| compound | symmetry | system | theory | kinetic energy distribution (KED) fraction for the H atom in the defect |
|---|---|---|---|---|
| HfO<sub>2</sub> | Pca2<sub>1</sub>, #29 | Ta<sub>Hf</sub>–H<sub>i</sub> complex, charge 0, C1 symmetry, local vibrational mode: the highest of 3, mainly a stretch of Ta-H | r2SCAN | 0.99 |